DFT results

r2SCAN+U gives rhombohedral Li3CrF6 (space group R-3, #148) (remark: the magnetic order is undecided) a largest atomic moment of 2.40 μB, a magnetisation of 0.34 T and a lead of parallel spins over the best other order of 0.0 meV per magnetic atom. DFT-PBE gives tetragonal K3FeO4 (space group I-42m, #121) a largest atomic moment of 1.94 μB, a magnetisation of 0.00 T and a lead of parallel spins over the best other order of -1 meV per magnetic atom. DFT-PBE gives cubic Mn3CuC (space group Pm-3m, #221) a largest atomic moment of 2.34 μB, a magnetisation of 1.61 T, a size of the spin polarisation at Fermi level of 75 % and a lead of parallel spins over the best other order of 0.2 meV per magnetic atom. DFT-r2SCAN gives BiRuF6 (space group R-3) a largest atomic moment of 0.66 μB, a magnetisation of 0.00 T and a lead of parallel spins over the best other order of 0.0 meV per magnetic atom. r2SCAN+rVV10 gives tetragonal UPdPt2 (space group P4/mmm, #123) a largest atomic moment of 2.03 μB, a magnetisation of 0.37 T, a size of the spin polarisation at Fermi level of 92 % and a lead of parallel spins over the best other order of 26 meV per magnetic atom. r2SCAN+U gives orthorhombic Rb2CrO3 (space group Pbcn, #60) (remark: the magnetic order is undecided) a largest atomic moment of 1.59 μB, a magnetisation of 0.23 T and a lead of parallel spins over the best other order of 0.0 meV per magnetic atom. DFT-PBE predicts that tetragonal TaVO4 (space group I41md, #109) has a largest atomic moment of 1.45 μB, a magnetisation of 0.35 T, a size of the spin polarisation at Fermi level of 100 % and a lead of parallel spins over the best other order of 18 meV per magnetic atom. DFT-PBE predicts that tetragonal LuMn2Si2 (space group I4/mmm, #139) has a largest atomic moment of 1.88 μB, a magnetisation of 0.00 T, a size of the spin polarisation at Fermi level of 0.0 % and a lead of parallel spins over the best other order of -12 meV per magnetic atom. DFT-r2SCAN predicts that monoclinic LaGdMgHfO6 (space group P21, #4) has a largest atomic moment of 6.86 μB, a magnetisation of 0.00 T and a lead of parallel spins over the best other order of -1 meV per magnetic atom. r2SCAN+rVV10 predicts that CuF3 (space group R-3c) has a largest atomic moment of 1.14 μB, a magnetisation of 0.00 T and a lead of parallel spins over the best other order of -142.3 meV per magnetic atom. DFT-r2SCAN predicts that monoclinic Ba4CuO5 (space group P21/m, #11) has a largest atomic moment of 0.50 μB, a magnetisation of 0.00 T and a lead of parallel spins over the best other order of -87.6 meV per magnetic atom. DFT-r2SCAN predicts that monoclinic CaFe2S4 (space group P21/c, #14) has a largest atomic moment of 3.29 μB, a magnetisation of 0.00 T and a lead of parallel spins over the best other order of -505 meV per magnetic atom.